Compound & Symmetry & Case & Functional & Result \\
\hline
Ti-W-Al compound TiW$_{5}$Al$_{2}$ & P$\bar{4}$m2 & - & SevenNet-l3i5 (machine-learned potential) & V/N 15.7 Å³ per atom \\
NaSrHfNbO6 & F-43m & +1% biaxial strain in the (001) plane & GGA-PBEsol & strain-induced change in total energy 3.198 meV atom⁻¹; average in-plane stress (tensile positive) 4.156 GPa \\